Computed values

We ran r2SCAN on a sheet of W2SnTe2S2Se2 (remark: doubtful) and found that its E$_{vac}$ − E$_F$ is 4.94 eV. We ran PBEsol on the (100) surface of Mg4RhNi (space group I422) (6.2 Å film) and found that its surface energy γ is 1.48 J/m2. We ran PBEsol on Y$_6$PdCu$_5$ (space group Cmmm, #65) and found that its lowest optical phonon frequency at Γ (imaginary shown as negative) is 50.92 cm⁻¹. When a neutral Pt antisite on the Sc site in ScPt$_5$P (space group P4/mmm, #123) (28-atom supercell) is calculated with r2SCAN, the electronic DOS in a window of about ±0.4 eV centered on the Fermi energy is 0.413 states/eV per atom. When Cl substituting for S in a sheet of Mg$_2$Ga$_2$S$_2$Se$_3$ (doped with 12.5% chlorine) is calculated with HSE06, the theoretical E$_{LUMO}$ − E$_{HOMO}$ is 0.000 eV. When a neutral vanadium vacancy defect in V$_2$MoAu (space group P4/mmm, #123) (32-atom supercell) is calculated with HSE06, the electronic DOS in a window of about ±0.4 eV centered on the Fermi energy is 0.807 states/eV per atom. We ran r2SCAN on a neutral Fe vacancy defect in Fe$_3$GaGe$_2$ (space group P6/mmm, #191) (36-atom cell, μ$_i$ = μ$_i$(pure element)) and found that its energy of formation is 1.25 eV. When Rb (space group I4/mmm, #139) is calculated with LDA+SOC, the electronic DOS in a window of about ±0.2 eV centered on the Fermi energy is 0.930 states/eV per atom and the average Fermi velocity is 7.221 10⁵ m/s. When Ta$_4$Cr$_3$ (space group Cmmm, #65) is calculated with HSE06, the electronic DOS in a window of about ±0.4 eV centered on the Fermi energy is 0.546 states/eV per atom. We ran OFR2 on neutral Li at an interstitial site in SnSi$_5$ (space group Cmc2$_1$, #36) (Sn-rich case, periodic cell with 36 atoms) (remark: doubtful: it includes the strain energy of another functional's geometry) and found that its energy of formation is -0.15 eV. When a neutral Zr vacancy defect (site 1 of 2) in Zr$_4$AsN$_2$S (space group P-6m2, #187) (32-atom cell, μ$_i$ = μ$_i$(pure element)) is calculated with BEEF-vdW (remark: doubtful: it includes the strain energy of another functional's geometry), the energy of formation is 1.73 eV. When As substituting for Al in NiAs-type AlP (space group P63/mmc) (1 in 18) is calculated with SevenNet-l3i5 (machine-learned potential), the energy of substitution is 1.55 eV.